Simulation summary

Calculations on magnesium rhodium germanide (Mg₃Rh₄Ge) (P4/mmm, No. 123) with DFT (r2SCAN) yield a states at the Fermi level of 0.31 per eV per atom. Calculations on C7H20Cl3CoN4O5 (Pc) with r²SCAN+rVV10 yield an electrons per atom (filled shells, N 2p) of 3.9, a band centre from the valence band top (filled shells, N 2p) of -5.58 eV, an electrons per atom (filled shells, H 1s) of 0.6, a band centre from the valence band top (filled shells, H 1s) of -5.65 eV, an electrons per atom (filled shells, Co 3d) of 7.4 and a band centre from the valence band top (filled shells, Co 3d) of -0.94 eV. Calculations on NaPdH₂F₈ (P-1, No. 2) with r²SCAN+rVV10 shifted to the HSE06 gap yield a refractive index at 589 nm (at 32° from b) of 0.39, a refractive index at 589 nm (at 50° from a) of 0.43 and a refractive index at 589 nm (perpendicular to the ab plane) of 1.81. With DFT (r2SCAN), we obtain for Mn₂ZnIn intermetallic (P4/mmm, No. 123) a mean Bader charge (Mn) of 0.34 e, a mean Bader charge (Zn) of -0.32 e and a mean Bader charge (In) of -0.37 e. With DFT (r2SCAN), we obtain for Y₂AuZn₄Al₃ intermetallic (P-4m2, No. 115) a plasma frequency of 5.16 eV, a rms Fermi velocity of 7.25 ×10⁵ m/s, a resistivity times mean free path of 14.2 ×10⁻¹⁶ Ω m², a lowest plasma frequency of 4.94 eV, a highest plasma frequency of 5.27 eV and a resistivity times mean free path along best axis of 13.6 ×10⁻¹⁶ Ω m². With DFT (r2SCAN), we obtain for BaPt2Ge (Pmmn) an interband ε2 (3 eV) of 7.8 and an interband ε2 (5 eV) of 6.2. Calculations on AuCu3-type UGe₃ with DFT (r2SCAN) yield a states at Fermi level with spin-orbit coupling of 0.69 per eV per atom. With r²SCAN+U+rVV10, we obtain for mercury molybdenum chloride (HgMoCl₆) (P-1, No. 2) a formation energy of -0.92 eV/atom. Calculations on C10H26Cu3N4O20 (P-1) with r²SCAN+U+rVV10 yield a formation energy of -0.82 eV/atom. With hybrid DFT (HSE06), we obtain for FeP3O9 (P212121) a calculated least direct gap of 4.42 eV. With hybrid DFT (HSE06), we obtain for yttrium silver scandium selenide (YAg₃Sc₂Se₆) (C2/m, No. 12) a calculated band gap of 2.07 eV. With DFT (r2SCAN), we obtain for Rh3InSnSe2 (R-3m) a states at the Fermi level per eV per atom of its element (Rh 4d) of 0.27, a states at the Fermi level per eV per atom of its element (In 5s) of 0.047, a states at the Fermi level per eV per atom of its element (In 5p) of 0.099, a states at the Fermi level per eV per atom of its element (Sn 5s) of 0.12, a states at the Fermi level per eV per atom of its element (Sn 5p) of 0.053 and a states at the Fermi level per eV per atom of its element (Se 4p) of 0.11.